First-principles data

Sr$_2$CuO$_4$ (space group I4/mmm, tetragonal) was studied in DFT (r2SCAN), where its lowest optical phonon at the zone centre (negative if imaginary) equals 125.9 cm⁻¹.